Calculated properties

We ran harmonic transition-state theory on optB88-vdW//rev-vdW-DF2 on the reaction Ru(EtCp)2* → Ru(EtCp)* + (EtCp)* on Ru(0001) precovered with 7.5 CO per nm² (cell cross-section 1.59 nm^2) (remark: the same calculation in rev-vdW-DF2 missed its lab check on clean surfaces' barriers; any barrier to entering the layer is left out; DFT didn't follow the whole path; may be too fast, as any rise to the separated fragments isn't counted) and found that its log10(sr) at 300 °C, with sr the reactive sticking coefficient without blocking by the layer is -0.9.
We ran harmonic transition-state theory on RPBE//rev-vdW-DF2 on Si2H6* dissociation to SiH3SiH2* + H* on Cl/Rh(211) with 5.6 Cl atoms/nm² (cell cross-section 1.07 nm^2) (remark: the saddle has no imaginary mode on a rigid slab; the saddle is mainly another motion than the bond's breaking) and found that its log10(sr) at 300 °C, with sr the reactive sticking coefficient without blocking by the layer is -7.9.
When the bond-breaking step MoOF4* → MoF4* + oxygen adatom on molybdenum (110) with a preadsorbed CH3 density of 7.1 nm⁻² (cell cross-section 1.12 nm^2) is calculated with harmonic transition-state theory on optB88-vdW//rev-vdW-DF2 (remark: the same calculation in rev-vdW-DF2 missed its lab check on clean surfaces' barriers; the layer rearranges into a higher form than its reference, and a lower one may exist; any barrier to entering the layer is left out; may be too fast, as any rise to the separated fragments isn't counted), the log10(sr) at 300 °C, with sr the reactive sticking coefficient without blocking by the layer is 0.0.
When the reaction chd* → cyclo[CH2CHCHCHCHCH]* + H* on Ir(111) precovered with 1.9 (Cp) per nm² (1.61 nm² cell, chd: 1,3-cyclohexadiene) is calculated with harmonic transition-state theory on r²SCAN+rVV10//rev-vdW-DF2 (remark: the same calculation in rev-vdW-DF2 missed its lab check on clean surfaces' barriers; the layer has a lower arrangement that the search missed; any barrier to entering the layer is left out; may be too fast, as any rise to the separated fragments isn't counted), the log10(sr) at 300 °C, with sr the reactive sticking coefficient without blocking by the layer is 0.0.